When the (11-20) surface of Sc$_{3}$HfC$_{2}$S$_{2}$ (P3m1) (d$_{slab}$ = 6.8 Å) is calculated with DFT-HSE06 (remark: doubtful: it includes the strain energy of another functional's geometry), the γ$_{surf}$ is 2.0 J m⁻².
When the (110) surface of RhGaSb (F-43m) (d$_{slab}$ = 6.5 Å) is calculated with PET-OMat-S (machine-learned potential), the γ$_{surf}$ is 0.7 J m⁻².